Q: What does DD-PBE0 on HSE06 geometries give for Fe on the Si site in beta-Si3N4 in #176 (charge +1, spin 5/2, about Cs symmetry, nucleus: N with 2 Si at 1.74 Å and 1 Fe at 1.85 Å, 1.85 Å from the atom with the most spin) (remark: a state with opposed spins is lower; not HSE06's ground state)?
A: The isotropic ¹⁴N hyperfine coupling a is 2.22 MHz, the axial ¹⁴N hyperfine coupling b (A∥ = a + 2b) is -3.52 MHz, the quadrupole coupling eQVzz/h of ¹⁴N is 3.06 MHz and the net spin on the atom (in its Voronoi cell) is -0.196 electrons.

Q: What does DD-PBE0 on HSE06 geometries give for a gallium–nitrogen divacancy (V_Ga–V_N) in wurtzite GaN (charge -1, spin 1/2, about C1 symmetry, nucleus: N with 4 Ga at 1.95 to 1.96 Å, 2.98 Å from the atom with the most spin)?
A: The isotropic ¹⁴N hyperfine coupling a is 4.42 MHz, the axial ¹⁴N hyperfine coupling b (A∥ = a + 2b) is 2.18 MHz, the quadrupole coupling eQVzz/h of ¹⁴N is -0.09 MHz and the net spin on the atom (in its Voronoi cell) is 0.038 electrons.

Q: What does DD-PBE0 on HSE06 geometries give for interstitial N in wurtzite AlN in P63mc (charge +2, spin 1/2, about C1 symmetry, nucleus: N with 1 N at 1.19 Å and 1 Al at 1.93 Å, part of the defect and with the most spin)?
A: The isotropic ¹⁴N hyperfine coupling a is 20.0 MHz, the axial ¹⁴N hyperfine coupling b (A∥ = a + 2b) is 32.3 MHz, the quadrupole coupling eQVzz/h of ¹⁴N is 4.42 MHz and the net spin on the atom (in its Voronoi cell) is 0.571 electrons.